DFT (r2SCAN) predicts that SrZnAsF (P4/nmm) has a hull distance of 0.0 meV/atom, a cohesive energy of 3.87 eV atom⁻¹ and a density of 5.35 g/cc.
DFT (r2SCAN) predicts that Ba3(AsO4)2 (R-3m) has a hull distance of 0.0 meV/atom, a cohesive energy of 5.18 eV atom⁻¹ and a density of 5.57 g/cc. As measured, it has a density of 5.6 g/cm³ (trigonal).
r2SCAN+rVV10 gives a (021)-oriented surface of orthorhombic CdC₁₀N₂H₈I₂ (Cmmm) (terminated by 4 H over C₄I, from the bulk band edges) an EA of 4.08 eV.
r2SCAN with HSE06 band edges gives O vacancy in BaSn2O3 (C2/c) (site 4e at 0 0.63 0.25) (remark: further charges may be stable) a (+2/+1) charge transition level above the VBM of 0.18 eV, a (+2/+1) charge transition level below the CBM of 1.54 eV, a (+1/0) charge transition level above the VBM of 0.57 eV and a (+1/0) charge transition level below the CBM of 1.16 eV.
DFT (r2SCAN) predicts that a (221)-oriented surface of orthorhombic Mn₃Pd₅ (Cmmm) (terminated by Mn₃Pd₅ over Mn₃Pd₅) has a Δz of surface Pd (positive away from the slab center) of -0.04 Å and a Δz of surface Mn (positive away from the slab center) of -0.02 Å.
r2SCAN+rVV10 with HSE06 band edges predicts that the point defect V_Se in cinnabar-type mercury(II) selenide (P3₂21) (optimal growth conditions for forming the defect) (remark: further charges may be stable) has a formation energy E_f of the defect with charge +2 for a Fermi level at the top of the valence band of -0.23 eV, a formation energy E_f of the defect with charge +1 for a Fermi level at the top of the valence band of 0.94 eV and a formation energy E_f of the defect with charge 0 for a Fermi level at the top of the valence band of 0.81 eV.
DFT (r2SCAN) gives the (1-11) surface of Cs2Al2O(PO4)2 (P-1) (ending in O over O and AlO) a Δz of surface O (positive away from the slab center) of -1.04 Å.
hybrid DFT (HSE06) gives a (21-1)-oriented surface of monoclinic antimony(III) sulfide (P2₁/m) (terminated by Sb₂S₃ over Sb₂S₃, from the bulk band edges) an EA of 3.90 eV.
hybrid DFT (HSE06) gives the point defect V_Sn in tetragonal BeSnP₂ (I-42d) (remark: further charges may be stable) a (+2/+1) charge transition level above the VBM of 0.11 eV, a (+2/+1) charge transition level below the CBM of 1.53 eV, a (+1/0) charge transition level above the VBM of 0.37 eV and a (+1/0) charge transition level below the CBM of 1.27 eV.
r2SCAN with HSE06 band edges gives Li on Ca's site in CaY2ZrO6 (R3) an emission FWHM at 300 K for electron capture in charge state 0 of 0.67 eV.
hybrid DFT (HSE06) predicts that a (001)-oriented surface of orthorhombic lanthanum dicyanamide (Cmcm) (terminated by N over 2 C, from the bulk band edges) has an EA of 2.82 eV.
r2SCAN+rVV10 with HSE06 band edges predicts that Nd on In's site in CuInGeSe4 (I-4) has a photoluminescence linewidth at 300 K for recombination of a valence-band hole with the defect in charge state -2 of 0.33 eV.
r2SCAN+U predicts that a (101)-oriented surface of tetragonal MgV₂O₄ (I4₁/a) (terminated by a half layer of V over Mg, from the bulk band edges) has an ionization energy of 3.45 eV.
hybrid DFT (HSE06) gives a (10-1)-oriented surface of monoclinic Ca₆Te₅Se (C2/m) (terminated by Ca over Ca₄Te₅Se, from the bulk band edges) an EA of 2.60 eV.
r2SCAN with HSE06 band edges predicts that Ge vacancy in Li4GeO4 (Cmcm) (remark: further charges may be stable) has a number of unpaired electrons (q = +3) of 1, a number of unpaired electrons (q = +2) of 0.00, a number of unpaired electrons (q = +1) of 1, a number of unpaired electrons (q = 0) of 0.00, a number of unpaired electrons (q = -1) of 1 and a number of unpaired electrons (q = -3) of 1.
DFT (r2SCAN) gives the (0001) surface of Sc2TeS (R3m) (ending in half a plane of Te over Sc) a workfunction of 4.58 eV.